Simulation summary

Q: What does DFT (PBE) give for Pt2Ni2GeSi3 (space group P4mm, #99)?
A: The calculated VBM–CBM gap is 0.00 eV.